Simulation summary

Formula	Symmetry	Theory	Bandwidth of hyperbolic dispersion [eV]	⟨ε$_2$^inter⟩ (800–2500 nm)
Ga$_7$Al$_5$	C2/m	r²SCAN	0.00	118